First-principles data

Compound, System, Method, Remark, Result
amorphous Ta2O5 with a surface OH density of 4.7 nm⁻², "etch step *Ta + *OH + HI(g) → *Ta-I + H2O(g) (HI turning OH into H2O), Ta site with six starting O neighbours at 1.86, 1.90, 1.93, 1.97, 2.16, 2.17 Å, cell area 1.27 nm²", r2SCAN+rVV10, "one patch of a glass that a learned potential made; the saddle covers only a later part of the step; the surface is metastable, as it has a lower form; charges from the smooth valence density", Bader charge on the reacting Ta in the TS 2.94 e; Bader charge on the reacting O in the TS -1.34 e; Bader charge on the reacting I in the TS -0.65 e; Bader charge on the reacting H in the TS 0.66 e
"hydroxylated α-Al2O3(0001), with 15.3 bridging OH per nm²", "reaction O-H* + O-TaCl4* → (O)2TaCl3* + HCl (later ligand exchange; following O-H* + TaCl5 → O-TaCl4* + HCl; the grafted Ta is bonded to one O and two OH of the surface), 1.37 nm² cell", r2SCAN+rVV10, -, Bader charge on the reacting Ta atom in the transition state 2.80 e; Bader charge on the reacting Cl atom in the transition state -0.59 e